* beryllium carbide in Fm-3m, cubic, phosphorus at the carbon position, growth conditions most conducive to defect formation: r2SCAN with HSE06 band edges defect formation energy at the valence band maximum (q = +1) 1.75 eV, defect formation energy at the valence band maximum (q = 0) 3.65 eV
* lanthanum magnesium aluminum sulfide (La3MgAlS7) in P63, hexagonal, magnesium-on-aluminum antisite, growth conditions most conducive to defect formation: r2SCAN with HSE06 band edges (remark: further charges may be stable) formation energy (EF = Eg/2) 0.39 eV
* Ga2MgSiAs4 in I-42m, tetragonal, vanadium at the magnesium position: HSE charge-state transition level (+/0) referenced to the VBM 0.76 eV, charge-state transition level (+/0) under the CBM 0.79 eV
* CoC4N2H4Cl2 in Cmmm, orthorhombic, (021) slab, outermost layer 2 H, subsurface C2Cl, from the bulk band edges: HSE IP 7.05 eV
* LaVxTi1−xO3 (x = 0.625) in P21/c, monoclinic, disordered solid solution: r2SCAN+U enthalpy of mixing -11.8 meV per atom, enthalpic interaction parameter -0.252 eV per shared site, ρ 6.37 g/cc, V/V_Vegard − 1 0.2 %
* Sc2Se2S in C2/m, N on S's site: HSE (remark: further charges may be stable) charge-state transition level (+/−) referenced to the VBM 0.05 eV, charge-state transition level (+/−) under the CBM 1.48 eV
* nickel selenite in C2/m, monoclinic: r2SCAN+U+rVV10 V/N 12.9 Å^3/atom
* copper tin phosphide (Cu4SnP10) in R3m, rhombohedral, (02-21) slab, outermost layer Cu3P, subsurface CuP3 and, on the other side, outermost layer 3 P, subsurface Sn: r²SCAN mean surface energy γ 0.88 J/m², half the trace of the mean surface stress tensor (tensile positive) 0.7 N/m